First-principles data

Within r2SCAN molecular dynamics, a recoiling Si atom in Si (space group Fd-3m) (bonded to 4 Si, 144-atom cell at 0 K, kicked about 3° off [210], 38° from pointing at a bonded neighbour, on a line that passes 1.4 Å from the Si atom 3.6 Å ahead, one trajectory after a recoil of 17.2 eV) (remark: from the last frame, without relaxing) is found to have a final number of silicon vacancies (V_Si) of 1, a number of displaced atoms remaining (interstitial, off-site or antisite) of 1, a number of atoms relocated to another lattice site of their own species of 2 and a final PKA displacement of 4.4 Å.